Computed values

At the PBEsol on HSE06 geometries level, a Pd-on-Ge substitution in argutite (germania) (charge -1, spin 1/2, about C2h symmetry, nucleus: O with 2 Ge at 1.84 to 1.86 Å and 1 Pd at 1.99 Å, 1.99 Å from the atom with the most spin, mean of 2 alike) shows a ¹⁷O isotropic hyperfine coupling constant of -31.6 MHz, a ¹⁷O dipolar hyperfine coupling T (A∥ = a_iso + 2T) of -5.38 MHz, a ¹⁷O quadrupole coupling constant of 8.71 MHz and an atomic spin population (Voronoi partitioning) of 0.031 electrons. At the LAK on r2SCAN geometries level, an In atom (bonded to 5 O; 3.71 Å from the defect) at interstitial H (charge -1; as H on metal; nearest metals In at 1.9 Å, In at 1.9 Å, Ga at 2.3 Å, In at 3.2 Å and Ga at 3.3 Å) in non-crystalline In-Ga oxide of metal composition In:Ga = 2:1 (remark: such values missed their lab check, which had only other elements; a learned potential made the glass; usually not the lowest form at this charge) shows a quadrupole coupling constant C_Q of ¹¹⁵In of -148 MHz. According to HSE06-D3(BJ)//r2SCAN+rVV10, the reaction Hf(C2H5)3* + F* + Zn(C2H5)2(g) → Hf(C2H5)4* + ZnF(C2H5)(g) at a top Hf atom (originally bonded to 6 F) on HfF4 in the amorphous phase (lateral cell area of 1.39 nm²) (remark: not checked against measurements; one site of one small amorphous model) has a ΔE_uptake of the ligand of 2.29 eV. According to harmonic transition-state theory on RPBE//rev-vdW-DF2, AlCl3F(ads) → AlCl3(ads) + F(ads) on RuAl(110) with mixed Al/Ru termination (remark: DFT didn't follow the whole path) has a log10 of the forward rate constant in s⁻¹ at 200 °C of 3.7, a log10 of the forward rate constant in s⁻¹ at 300 °C of 5.4, a log10 of the forward rate constant in s⁻¹ at 400 °C of 6.5 and a log10(k_rev/s⁻¹) at 300 °C, per site at unit coverages of 8.1.